With DFT-r2SCAN, we obtain for dissolved Y in Zr (P63/mmc) (remark: this method missed its lab check on differences between solutes) an activation energy for vacancy-mediated diffusion at equilibrium, referenced to the most stable site of 2.89 eV.

Calculations on Li dissolved in osmium (Os) (P63/mmc, hexagonal) with optB86b-vdW on r2SCAN geometries (remark: the same calculation in r2SCAN missed its lab check on differences between solutes) yield an activation energy for vacancy-mediated diffusion at equilibrium, referenced to the most stable site of 5.76 eV.